Simulation summary

Q: What does r2SCAN give for WNi (P4/mmm) (+1.6% biaxial strain in the (001) plane) (remark: without LO-TO splitting)?
A: The highest zone-center phonon frequency is 211 cm-1.

Task: estimate the LDA result for Zn2PH (P-6m2) (at 4 GPa).
Answer: calculated band gap 0.00 eV